According to GGA-PBE, rhombohedral ScGaF6 (R-3) has a G_VRH of 26.45 GPa, a Young's modulus (Voigt–Reuss–Hill average) of 54.83 GPa, an alloy formation enthalpy from the R-3c parent compounds GaF3 and ScF3 of -5.868 meV per atom, a Poisson's ratio (Hill) of 0.036, a polycrystalline longitudinal elastic wave velocity v_l of 4.119 km s⁻¹ and a transverse elastic wave velocity in the polycrystal of 2.857 km s⁻¹.

At the PET-OMat-S+D3(BJ) (machine-learned potential) level, HfZrSe4 (P2/m) shows a G_VRH of 28.85 GPa, a Young's modulus (Voigt–Reuss–Hill average) of 70.07 GPa, an alloy formation enthalpy from the P-3m1 parent compounds HfSe2 and ZrSe2 of 0.593 meV per atom and a Poisson's ratio (Hill) of 0.214.

At the PET-OMat-S (machine-learned potential) level, monoclinic AlInB10As12 (Cm) shows a G_VRH of 74.89 GPa, a Young's modulus (Voigt–Reuss–Hill average) of 181.4 GPa, an ω_max(Γ) of the simulation cell of 663.2 1/cm and an alloy formation enthalpy from the Pm parent compounds AlB5As6 and InB5As6 of 2.736 meV per atom.

According to PET-OMAD-S+D3(BJ) (machine-learned potential), monoclinic Sn4S3Se5 (Pm) has a G_VRH of 21.94 GPa, a Young's modulus (Voigt–Reuss–Hill average) of 56.28 GPa and a Poisson's ratio (Hill) of 0.282.

According to GGA-PBE, orthorhombic Ga5PAs2Sb2 (Imm2) has a G_VRH of 36.03 GPa, a Young's modulus (Voigt–Reuss–Hill average) of 88.77 GPa, a Poisson's ratio (Hill) of 0.232, a calculated Vickers hardness (empirical relation) of 5.440 GPa, a polycrystalline longitudinal elastic wave velocity v_l of 4.526 km s⁻¹ and a transverse elastic wave velocity in the polycrystal of 2.674 km s⁻¹.

According to GGA-PBEsol, NaLiTa2O6 (R3) has a G_VRH of 38.54 GPa, a Young's modulus (Voigt–Reuss–Hill average) of 100.4 GPa, an elastic constant C11 of 221.3 GPa, an elastic constant C12 of 115.7 GPa, an elastic constant C13 of 25.05 GPa and an elastic constant C33 of 96.53 GPa.

At the GGA-PBE level, cubic Lu3ScAu4Sn4 (P-43m) shows a G_VRH of 41.81 GPa, a Young's modulus (Voigt–Reuss–Hill average) of 107.9 GPa, an ω_max(Γ) of the simulation cell of 200.7 1/cm, an alloy formation enthalpy from the F-43m parent compounds ScAuSn and LuAuSn of 2.014 meV per atom, a Poisson's ratio (Hill) of 0.290 and a polycrystalline longitudinal elastic wave velocity v_l of 3.673 km s⁻¹.

At the PET-OMAD-S (machine-learned potential) level, SnC3Si8 (Cm) shows a G_VRH of 77.81 GPa, a Young's modulus (Voigt–Reuss–Hill average) of 193.2 GPa, an ω_max(Γ) of the simulation cell of 796.5 1/cm, an alloy formation enthalpy from the Cm parent compounds SnSi2 and CSi2 of -31.11 meV per atom, a Poisson's ratio (Hill) of 0.241 and a calculated Vickers hardness (empirical relation) of 11.75 GPa.

At the PET-OMat-S (machine-learned potential) level, Ni3ZnPt2 (C2/m) shows a G_VRH of 68.52 GPa, a Young's modulus (Voigt–Reuss–Hill average) of 184.3 GPa, an ω_max(Γ) of the simulation cell of 234.3 1/cm, a Poisson's ratio (Hill) of 0.345, a polycrystalline longitudinal elastic wave velocity v_l of 4.629 km s⁻¹ and a transverse elastic wave velocity in the polycrystal of 2.252 km s⁻¹.

At the EAM (force field) level, rhombohedral FePt2Ni4 (R-3m) shows a G_VRH of 57.90 GPa, a Young's modulus (Voigt–Reuss–Hill average) of 157.0 GPa, an elastic constant C11 of 281.5 GPa, an elastic constant C12 of 143.8 GPa, an elastic constant C13 of 119.9 GPa and an elastic constant C33 of 300.3 GPa.

At the GGA-PBEsol level, monoclinic SnSi2N4 (Pm) shows a G_VRH of 72.83 GPa, a Young's modulus (Voigt–Reuss–Hill average) of 187.2 GPa, an ω_max(Γ) of the simulation cell of 983.9 1/cm, a Poisson's ratio (Hill) of 0.285, a calculated Vickers hardness (empirical relation) of 11.00 GPa and a polycrystalline longitudinal elastic wave velocity v_l of 7.295 km s⁻¹.

At the optB88-vdW level, tetragonal Na2ClF (P4/mmm) shows a G_VRH of 21.44 GPa, a Young's modulus (Voigt–Reuss–Hill average) of 53.10 GPa, a Poisson's ratio (Hill) of 0.238, a polycrystalline longitudinal elastic wave velocity v_l of 5.225 km s⁻¹, a transverse elastic wave velocity in the polycrystal of 3.063 km s⁻¹ and a Debye temperature Θ_D from the average sound velocity of 384.1 K.